compound & space group & theory & cell volume per atom [A^3/atom] \\
\hline
AcCl$_2$F & P6$_3$/mmc & r²SCAN+rVV10 & 25.6 \\
KBa$_2$Nb$_3$O$_{10}$ & Amm2 & r²SCAN & 14.4 \\